DFT-r2SCAN predicts that Ti4V2CN (P-3m1) has a cell length a of 2.935 Å, a c lattice constant of 13.98 Å, a density of 5.084 g/cc and a mean NN distance of 2.271 Å.
DFT-PBEsol predicts that tetragonal MnNi3Al2 (P4/mmm) (-2.25% axial strain in the [100] direction) has a c lattice constant of 8.608 Å, a density of 6.736 g/cc, a mean NN distance of 2.473 Å, a shortest Al–neighbor distance in the first coordination shell of 2.468 Å, a maximum first-shell Al–neighbour separation r_max of 2.485 Å and an average Poisson strain of 0.929 %.
DFT-PBEsol predicts that monoclinic In2Ga8As5Sb5 (Cm) has a cell length a of 34.57 Å, a b lattice parameter of 4.232 Å, a c lattice constant of 7.321 Å, a density of 5.505 g/cc, a mean NN distance of 2.523 Å and a β (conventional cell) of 94.12 °.
DFT-PBEsol gives monoclinic Ti3CrCN3 (Cm) a DOS within ~0.2 eV of EF of 0.272 states/eV per atom, a spin polarization near EF of -53.45 % and a highest spin moment of any atom of 1.542 μB.